Computed values

| Crystal | Symmetry | Method | Volume [Å³ per atom] |
|---|---|---|---|
| Bi2LuS4Cl | C2/m | r²SCAN+rVV10 | 23.6 |
| TiTl2O3 | Cmcm | r2SCAN | 20.1 |